DFT results

[r2SCAN] vacant O site near the boundary between non-crystalline Hf₀.₅Zr₀.₅O₂ and non-crystalline SiO₂, 0.3 Å into the amorphous Hf0.5Zr0.5O2 from interface 1 (remark: one site in one model; a metastable level in HSE06; a lower structure may be missing; the same calculation in HSE06 missed its lab check): transition level above valence band of amorphous Hf0.5Zr0.5O2 (+2/+1) = 3.22 eV